First-principles data

the aqueous cleavage of the Sn-N bond of Sn(OH)3-NHSn(OH)3 (a cluster model of the oxidised surface of a nitride of Sn) by H2O2 (keeping its O-O bond), 3 further explicit waters, etchant at 1 mol/L, a path on which the metal first binds the new group; LC-ωPBE-D3(BJ)/SMD//B3LYP-D4 (remark: this method missed its lab check; the change with temperature is unreliable; the metal has fewer neighbors than in many solids, so may react far more easily than its film; the metal may hold too few waters; ωB97M-V's barriers on metals are below measured ones; forms with a further bridge, which can be much lower, were left out); log10(k_Eyring/s⁻¹) per bond at 80 °C with 1 mol/L etchant 3.6
alpha-quartz SiO2, silicon-site tin neighboring silicon-site phosphorus (Sn_Si–P_Si), total magnetization (μB): 0 for q = +1, 1 for q = 0; HSE06 (remark: other motions may carry the capture; one vibration describes it poorly; such barriers missed their lab check, and real ones can be far lower); Marcus barrier height for electron trapping at the defect with charge +1 0.14 eV
a-SiO2/a-InGaZnO4 stack, Ga atom (bonded to 5 O at 1.87 to 2.07 Å; bonded to the added O; 2.9 Å into the amorphous InGaZnO4 from the interface) at interstitial O (charge -2; 4.4 Å into the amorphous InGaZnO4 from the interface) in a stack; PBEsol ΔSCF on HSE06 geometries (remark: atoms' shifts narrowly missed their lab check; one small model of the interface; atoms move off their sites); defect-induced shift in the Ga 2p binding energy of the same atom -0.84 eV; initial-state Ga 2p binding energy shift relative to the same atom in the defect-free structure -0.90 eV; final-state relaxation contribution to the Ga 2p BE shift vs. the same atom with no defect 0.06 eV
Re_2/GaN(10-10) (clean surface), lowest-energy structure found, unreacted with the surface; HSE06+D3(BJ)//r²SCAN+rVV10 (remark: the same calculation in r2SCAN+rVV10 missed its lab check; rests on an intact structure that is metastable against reacting with the surface); binding energy per atom relative to isolated adatoms (positive = bound) 1.26 eV; E_detach (one atom to an isolated adatom) 2.52 eV; binding energy per atom relative to free atoms (positive = bound) 4.12 eV
cubic AlRu (space group Pm-3m), substitutional Ta on the Ru site at the [001](110) unstable stacking fault; PBEsol on r²SCAN geometries (remark: not checked against measurements; the straight path's top, though a path that relaxes sideways is lower); segregation energy E_seg on the site near the fault with the lowest r2SCAN energy, which this method does not place lowest, negative when bound -0.128 eV
amorphous In-Ga-Zn oxide (In:Ga:Zn = 1:1:2), Zn atom (bonded to 4 O; 3.89 Å from the defect) at an O vacancy holding one H (charge -1; as H on metal; the missing O was bonded to 1 Ga and 2 Zn; nearest metals Zn at 1.6 Å, Ga at 1.7 Å, Zn at 2.1 Å, Zn at 3.2 Å and Ga at 3.3 Å); HSE06 on r²SCAN geometries (remark: such values missed their lab check; a learned potential made the glass; it may ionize in a larger cell; metals trap two of the electrons, and in HSE06 such forms are almost never as stable as charge +1); nuclear quadrupole coupling constant C_Q of ⁶⁷Zn 38.5 MHz
the aqueous cleavage of the Sn-O bond of Sn(OH)3-OSn(OH)2CH3 (a cluster model of a tin-oxo resist) by H3PO4, 3 further explicit waters, etchant at 1 mol/L, a path on which the metal first binds the new group; ωB97M-V/SMD//B3LYP-D4 (remark: this method missed its lab check; includes the metal's uptake of water; the metal may hold too few waters; forms with a further bridge, which can be much lower, were left out); electronic energy of the reactant complex relative to the isolated reactants -153.0 kJ mol⁻¹; electronic energy of the product complex relative to the isolated reactants -168.8 kJ mol⁻¹
the reaction SiHCl3* → SiCl3* + H* on Ni/Si-terminated NiSi(111) precovered with 1.7 CH2CHCH2 per nm², 1.16 nm² cell; RPBE//rev-vdW-DF2 (remark: the reactant is unbound in this method, so this means little); Ea from the adsorbed reactant 0.44 eV
CH3/Al-terminated Al3Ta(110) with an Ta precoverage of 17.9 nm⁻², 1.4 nm² surface supercell; rev-vdW-DF2 (remark: this method missed its lab check on clean surfaces); adsorption energy (negative values indicate binding) -3.11 eV; adsorption energy difference from the bare surface (positive if weaker) -0.98 eV
monoclinic HfO2, interstitial hydrogen atom neighboring hafnium-site magnesium (H_i–Mg_Hf), total magnetization (μB): 0 for q = +1, 1 for q = 0; DD-r²SCAN (remark: one charge is never the lowest (negative U); one vibration describes it poorly; from an extrapolated curve; such values missed their lab check); electron–phonon coupling strength (Huang–Rhys factor) in charge state +1, from the geometry of charge state 0 43; electron–phonon coupling strength (Huang–Rhys factor) in charge state 0, from the geometry of charge state +1 150
β-Ga2O3, clean (010) surface, ordered monolayer of the alcohol C8H18O (R-OH → RO* + H*, R = octyl, H* on a surface anion), molecular coverage 4.37 nm⁻², 3 per periodic cell; optB88-vdW on rev-vdW-DF2 geometries (remark: this kind of calculation missed its lab check; such changes were mostly too negative); ΔΦ (vacuum level shift, no band bending) -1.74 eV
pristine TiN (100) facet, surface Ti atom (bonded to 5 N, and to C of the adsorbate; 0.1 Å below the adsorbate-free surface's top heavy atom) beside intact adsorbed MgCp2, surface coverage 0.86 nm⁻²; RPBE ΔSCF on r²SCAN+rVV10 geometries (remark: its lab check passed, but had no case like this; partly dissociated, with a bond stretched by over 18%); ΔBE(Ti 2p3/2) vs. the substrate peak 0.09 eV
glassy InGaZnO4, metal atom (of those within 4 Å) whose 1s level changes most at an O vacancy (charge +2); r²SCAN ΔSCF (remark: not checked against measurements; a learned potential made the glass; some sites include a lasting rearrangement of the glass); intersite spread in the chemical shift of the In 3d photoelectron binding energy (1σ, restricted to the 24 sites where that atom is In) 0.24 eV; intersite spread in the chemical shift of the Zn 2p photoelectron binding energy (1σ, restricted to the 36 sites where that atom is Zn) 0.43 eV
tetragonal MoSi2 (space group I4/mmm), vacancy-assisted vanadium migration, on the Mo sublattice, in a pair with one Mo vacancy; optB86b-vdW on r²SCAN geometries (remark: the same calculation in r2SCAN missed its lab check; may not be converged with the cell's size; an upper bound); extrinsic diffusion activation energy (fixed vacancy concentration) 5.88 eV
Ti diffusion along the (11-21)[1-100] symmetric tilt grain boundary in hcp Ru; PBEsol (remark: the same calculation in r2SCAN missed its lab check); substitutional Ti energy relative to the most stable Ti site there 0.00 eV; energy of substitutional Ti paired with an Ru-site vacancy, relative to the lowest-energy Ti state there 1.92 eV
P-doped silica glass (PSG, atomic P/Si = 1/8, Si32P4O74 supercell), reaction Si-O + CH3OH → Si-OCH3 + H-O of one molecule with one Si-O bond, for one representative 1.62 Å Si–O bond, attacked Si coordinated by 4 O, leaving O by 2 Si, Si–O–Si angle 131°; PBE0-D3(BJ) on r²SCAN+rVV10 geometries (remark: barely checked against measurements; the glass is a bond-switching model; probably about 0.2 eV too low, to judge by coupled cluster on molecules); transition-state energy relative to the gas-phase molecule and pristine glass 1.85 eV; activation energy Ea from the lowest-energy pre-reaction state at the bond 2.07 eV